Computed values

We ran r2SCAN+U on ZrWO4 (I41/amd) and found that its magnetic moment on the tungsten atom is 1.13 Bohr magnetons.
When orthorhombic CsCuAlF₆ (Imma) is calculated with r2SCAN+U, the calculated lowest direct bandgap is 3.06 eV.
We ran DFT-r2SCAN on orthorhombic Sc₂MgNb (Cmmm) and found that its wavelength at the reflectance minimum is 480 nm and its dip reflectivity R_dip is 51 %.
When rhombohedral ZnSiF₆·6H₂O (R-3) is calculated with r2SCAN+rVV10, the ΔEf is -1.74 eV atom⁻¹.
We ran DFT-r2SCAN on MgMo4Rh5 (P4/mmm) and found that its imaginary part of the dielectric constant due to interband transitions at 0.5 eV is 52, its imaginary part of the dielectric constant due to interband transitions at 0.75 eV is 40, its imaginary part of the dielectric constant due to interband transitions at 1 eV is 49, its imaginary part of the dielectric constant due to interband transitions at 1.25 eV is 50, its imaginary part of the dielectric constant due to interband transitions at 1.5 eV is 46 and its imaginary part of the dielectric constant due to interband transitions at 2 eV is 41.
When tetragonal ScPd₅Al (P4/mmm) is calculated with DFT-r2SCAN, the reflectance (λ = 450 nm) is 58 %, the reflectance (λ = 550 nm) is 57 %, the reflectance (λ = 633 nm) is 53 % and the reflectance (λ = 650 nm) is 52 %.
When orthorhombic Pb₃O₂(SO₃) (Cmc2₁) is calculated with r2SCAN+rVV10, the valence-band density-of-states effective mass is 7.5 m_0, the effective density of states at the valence band edge at 300 K is 5.1e+20 cm^-3 and the splitting of the top two valence bands is 0.09 eV.
We ran DFT-r2SCAN on rhombohedral Pb₄Ti₃TeO₁₃ (R3m) and found that its Pb 6s PDOS per atom integrated over occupied states is 1.8, its lead 6s band centre (filled states only, valence band top at zero) is -5.55 eV, its Pb 6p PDOS per atom integrated over occupied states is 1.0, its lead 6p band centre (filled states only, valence band top at zero) is -3.27 eV, its Ti 3d PDOS per atom integrated over occupied states is 1.9 and its titanium 3d band centre (filled states only, valence band top at zero) is -3.05 eV.
We ran r2SCAN+rVV10 on Ba2GaBiO (P21/m) and found that its shear modulus is 20.1 GPa, its tensile modulus is 50.9 GPa, its Poisson ratio (ν) is 0.27, its crystal density is 6.14 g/cm^3, its bulk modulus B is 35.5 GPa and its Ranganathan–Ostoja-Starzewski anisotropy index is 0.76.
We ran r2SCAN+rVV10 shifted to the HSE06 gap on cubic Cs₂PaI₆ (Fm-3m) and found that its direct-transition absorption onset at α = 10 × 10⁴ cm⁻¹ is 5.13 eV, its direct optical absorption coefficient α at λ = 589 nm is 0.00 per μm and its limiting efficiency of a 0.5-micrometre-thick solar cell based on the direct absorption spectrum is 0.1 %.
When tetragonal Ba₂Mg₄In₃Ga (P-4m2) is calculated with DFT-r2SCAN, the cell volume per atom is 29.1 Å3/atom.
We ran DFT-r2SCAN on Rb4KNp3O12 (Im-3m) and found that its magnetic moment per atom is 0.00 μB/atom.
When tetragonal ordered Pt₃In₀.₇₅Ga₀.₂₅ (P4/mmm) is calculated with DFT-r2SCAN, the Pt 5d PDOS at EF (states/eV/Pt atom) is 0.87, the In 5s PDOS at EF (states/eV/In atom) is 0.17, the In 5p PDOS at EF (states/eV/In atom) is 0.11, the Ga 4s PDOS at EF (states/eV/Ga atom) is 0.11 and the Ga 4p PDOS at EF (states/eV/Ga atom) is 0.12.
We ran DFT-r2SCAN on La5Ag (P4/mmm) and found that its magnetic moment per atom is 0.00 μB/atom.
When orthorhombic FrV₂S₄ (Pnnm) is calculated with DFT-r2SCAN, the ΔEf is -1.17 eV atom⁻¹.
When BaCuSb2 (P4/nmm) is calculated with r2SCAN+rVV10, the DOS(EF) (with SOC) is 0.53 per eV per atom.
When orthorhombic Y₁₀NiSi₅ (Fmm2) is calculated with DFT-r2SCAN, the electric field gradient (EFG) Vzz at nickel nuclei is 5.24 ×10²¹ V/m², the nickel electric field gradient (EFG) asymmetry parameter is 0.14, the Ni NQCC (absolute value) is 20.5 MHz and the highest-frequency Ni NQR line is 10.3 MHz.
When orthorhombic Sr₃InAlSn₂ (Imm2) is calculated with DFT-r2SCAN (remark: metallic, and in good metals electrons carry most of the heat), the Pugh's ratio B/G is 1.44, the longitudinal sound velocity is 3.98 km s⁻¹, the transverse acoustic velocity is 2.39 km s⁻¹, the Debye-averaged speed of sound is 2.64 km s⁻¹, the TD is 246 K and the theoretical minimum κL is 0.47 W/(m K).
When TlAcS2 (R-3m) is calculated with DFT-HSE06, the calculated bandgap is 2.84 eV.
When monoclinic LaHfF₇ (P2₁) is calculated with DFT-r2SCAN, the cohesion energy calculated with SO coupling is 6.02 eV atom⁻¹.
We ran DFT-r2SCAN on Sr3Pd2Al9 (Immm) and found that its shortest Pd–Al distance is 2.57 angstrom, its distance between nearest aluminum atoms is 2.70 angstrom and its shortest Sr–Al distance is 3.24 angstrom.
We ran DFT-r2SCAN on tetragonal Y₃MgNi₂ (P4/mmm) and found that its Y 4d PDOS at EF (states/eV/Y atom) is 0.73 and its Ni 3d PDOS at EF (states/eV/Ni atom) is 0.57.
When K2CdBr3Cl (Immm) is calculated with r2SCAN+rVV10 shifted to the HSE06 gap, the index of refraction for a-polarized light (589 nm) is 1.75, the RI at 589 nm (along b) is 1.78 and the refractive index nc at 589 nm is 1.78.
When C9H13Cl2CoNS2 (P-1) is calculated with r2SCAN+rVV10, the C 2p PDOS per atom integrated over occupied states is 2.8, the carbon 2p band centre (filled states only, valence band top at zero) is -5.84 eV, the S 3p PDOS per atom integrated over occupied states is 3.9, the sulfur 3p band centre (filled states only, valence band top at zero) is -3.63 eV, the Cl 3p PDOS per atom integrated over occupied states is 5.7 and the chlorine 3p band centre (filled states only, valence band top at zero) is -2.33 eV.